Benchmark for K2AgF4 (P21/c)

### Curie-Weiss temperature
| source | value | notes |
|---|---|---|
| expt. | 1 K | β, Na2CuF4 type |
| r²SCAN | 4.1 K | calculated |